Calculated properties

Q: What does PET-OMat-S (machine-learned potential) give for Li2N2S3O3 [C2, No. 5] (+2% uniaxial strain along [100])?
A: The elastic strain energy is 0.552 meV per atom and the σ_uniaxial (tensile > 0) is 0.573 GPa.

Task: estimate the PBE result for WMoN2 [Pmm2, No. 25].
Answer: cell parameter a 2.872 Å, lattice constant b 2.881 Å, c 4.980 Å, density 12.41 g/cm^3 and average nearest-neighbor distance 2.179 Å

Q: What does r2SCAN+D3(BJ) give for Na2HCl [R-3m]?
A: The electron effective mass m* is 0.54 mₑ.

Q: What does PBEsol give for YScAuGa [P-43m, No. 215]?
A: The cell parameter a is 6.896 Å, the density is 8.114 g/cm^3, the average nearest-neighbor distance is 2.951 Å, the min. Y–1NN distance is 2.944 Å and the maximum first-shell Y–neighbour separation r_max is 3.028 Å.

Q: What does PBEsol give for ZrTa2Nb3N6 [Cm] (+1.5% uniaxial strain along [001])?
A: The cell parameter a is 12.15 Å, the lattice constant b is 2.975 Å, the c is 7.671 Å, the density is 10.54 g/cm^3, the average nearest-neighbor distance is 2.181 Å and the min. Nb–1NN distance is 2.161 Å.

Task: estimate the SevenNet-0 (machine-learned potential) result for Ni4GeSi [P-6m2, No. 187].
Answer: enthalpy of formation -0.39 eV/atom

Task: estimate the PBEsol result for Ge2BiSb3Te4Se4 [Cm, No. 8].
Answer: enthalpy of formation -0.09 eV/atom

Task: estimate the PBE result for Ta2NbWCo12 [I4/mmm] (+0.8% biaxial strain in the (001) plane).
Answer: DOS near EF (about ±0.4 eV) 0.990 states/eV per atom

Task: estimate the LDA result for SiSn [P63mc, No. 186].
Answer: lowest optical phonon frequency at Γ (imaginary shown as negative) 42.83 1/cm

Task: estimate the PBE result for Mn2SeTe [P-4m2] (remark: not the ground state; doubtful).
Answer: DOS near EF (about ±0.2 eV) 0.192 states/eV per atom and spin polarization near EF -26.07 %

Task: estimate the LAK result for AuO2 [Fmmm] (-1.5% biaxial strain in the (001) plane).
Answer: DOS near EF (about ±0.2 eV) 0.756 states/eV per atom and average band velocity magnitude at EF 2.519 10⁵ m/s

Task: estimate the MACE-MPA-0 (machine-learned potential) result for SnCd2Se2Te [Immm, No. 71].
Answer: volume 26.7 Å3/atom